DFT results

Formula  System  Method  Remark  Thermochemical reaction threshold ΔE(0 K) [eV]
electron-induced dipolar dissociation of gaseous CrOCl<sub>4</sub> into Cl⁻ and CrOCl<sub>3</sub>⁺  -  r2SCAN-D4//ωB97X-D3(BJ)  not checked against measurements; the double hybrid and the other functionals disagree  6.81
the gas-phase dissociative ionization e⁻ + SeO2(OH)2 → SeO2(OH) + OH⁺ + 2 e⁻  -  ωB97M-V//ωB97X-D3(BJ)  not checked against measurements  15.77
gas-phase dissociative electron attachment e⁻ + GaMe3(PMe3) → GaMe3⁻ + PMe3  -  ωB97M-V//ωB97X-D3(BJ)  not checked against measurements  0.91
gas-phase ion-pair formation e⁻ + Mo(NtBu)H → Mo(NtBu)⁺ + H⁻ + e⁻  -  PBE0-D3(BJ)//ωB97X-D3(BJ)  not checked against measurements  8.25
dissociative attachment of a free electron to WFCl<sub>4</sub> (gas phase, products WCl<sub>4</sub>⁻ and F)  -  PBE0-D3(BJ)//ωB97X-D3(BJ)  not checked against measurements  2.10
dissociative electron ionisation of an isolated BClBr<sub>2</sub> molecule giving neutral BClBr, Br⁺ and 2 outgoing electrons  -  r2SCAN-D4//ωB97X-D3(BJ)  not checked against measurements  15.96
gas-phase ion-pair formation e⁻ + Al(MeCp)Me2 → Al(MeCp)Me⁺ + CH3⁻ + e⁻  -  r2SCAN-D4//ωB97X-D3(BJ)  not checked against measurements  8.17
dissociative electron ionisation of an isolated InH<sub>2</sub>F molecule giving neutral InH<sub>2</sub>, F⁺ and 2 outgoing electrons  -  PBE0-D3(BJ)//ωB97X-D3(BJ)  not checked against measurements  22.36
gas-phase dissociative ionization e⁻ + Si(NH2)(OMe) → Si(OMe)⁺ + NH2 + 2 e⁻  -  r2SCAN-D4//ωB97X-D3(BJ)  not checked against measurements  10.63
electron-induced dipolar dissociation of gaseous YF<sub>3</sub> into F⁻ and YF<sub>2</sub>⁺  -  B2GP-PLYP-D3(BJ)//ωB97X-D3(BJ)  not checked against measurements  9.80
Ge(OH)⁺ + Cl + 2e⁻ channel in electron ionization of gaseous GeCl(OH)  -  CCSD(T)//ωB97X-D3(BJ)  not checked against measurements  11.12
the gas-phase dissociative electron attachment e⁻ + Nb(NH2)4 → Nb(NH2)3 + NH2⁻  -  PBE0-D3(BJ)//ωB97X-D3(BJ)  not checked against measurements  3.33
electron-induced cleavage of a free RuF₂(OH) molecule into neutral RuF₂, the OH⁺ fragment ion and 2 outgoing electrons  -  ωB97M-V//ωB97X-D3(BJ)  not checked against measurements  15.39
the gas-phase ion-pair formation e⁻ + Si(CF3)Cl3 → SiCl3⁻ + CF3⁺ + e⁻  -  B2GP-PLYP-D3(BJ)//ωB97X-D3(BJ)  not checked against measurements  9.74
the gas-phase dissociative electron attachment e⁻ + CrO2F2 → CrO2F⁻ + F  -  B2GP-PLYP-D3(BJ)//ωB97X-D3(BJ)  not checked against measurements; the double hybrid and the other functionals disagree  2.70
the gas-phase dissociative electron attachment e⁻ + SiH2F2 → SiHF2⁻ + H  -  CCSD(T)//ωB97X-D3(BJ)  not checked against measurements  2.41
dissociative attachment of a free electron to GeClBr<sub>3</sub> (gas phase, products GeClBr<sub>2</sub>⁻ and Br)  -  PBE0-D3(BJ)//ωB97X-D3(BJ)  not checked against measurements  -0.68
gas-phase dissociative ionization e⁻ + Mo(C2Me2)(CO)4 → Mo(C2Me2)(CO)3⁺ + CO + 2 e⁻  C2Me2: 2-butyne  ωB97M-V//ωB97X-D3(BJ)  not checked against measurements; far from the other functionals  8.52
gas-phase dissociative electron attachment e⁻ + 1-C4H8 → CH2CHCH2CH2 + H⁻  parent molecule: 1-butene  B2GP-PLYP-D3(BJ)//ωB97X-D3(BJ)  not checked against measurements  3.69
gas-phase ion-pair formation e⁻ + Ru(allyl)Cl(CO)3 → Ru(allyl)(CO)3⁺ + Cl⁻ + e⁻  -  ωB97M-V//ωB97X-D3(BJ)  not checked against measurements  6.59
gas-phase dissociative ionization e⁻ + AlMe(iBu) → Al(iBu) + CH3⁺ + 2 e⁻  -  B2GP-PLYP-D3(BJ)//ωB97X-D3(BJ)  not checked against measurements  11.69
the gas-phase dissociative ionization e⁻ + C6H5F → C6H4F (SMILES Fc1[c]cccc1) + H⁺ + 2 e⁻  parent molecule: fluorobenzene  r2SCAN-D4//ωB97X-D3(BJ)  -  18.29
gas-phase dissociative ionization e⁻ + AlH(iBu) → Al(iBu) + H⁺ + 2 e⁻  -  CCSD(T)//ωB97X-D3(BJ)  not checked against measurements  15.60
gas-phase dissociative electron attachment e⁻ + ZrCl4(NMe3) → ZrCl4⁻ + NMe3  -  B2GP-PLYP-D3(BJ)//ωB97X-D3(BJ)  not checked against measurements  -0.39